Simulation summary

1. gaseous WF5(NiPr2)⁻, doublet, anion of: (diisopropylamido)pentafluorotungsten: ωB97X-D3(BJ) maximum F-W-N angle 177 deg